Calculated properties

Q: What does EAM (force field) give for orthorhombic AlZr6Mg in Cmmm (Cmmm configuration)?
A: The polycrystalline transverse sound velocity is 2.223 km s⁻¹ and the Debye temperature ΘD from the average sound velocity is 264.5 K.